First-principles data

r²SCAN+rVV10 run on Pnma Sb2Se3(100) on Fd-3m MgAl2O4(110) finished: W_sep = 0.579 J m⁻², d_min (film–substrate) = 2.20 angstrom, interface dipole Δ = -0.275 eV
r²SCAN+rVV10 run on Ge2Sb2Te5(0001) (P-3m1) on AgLaOS(103) (P4/nmm) finished: W_sep = 0.518 J m⁻², d_min (film–substrate) = 2.80 angstrom, interface dipole Δ = -0.145 eV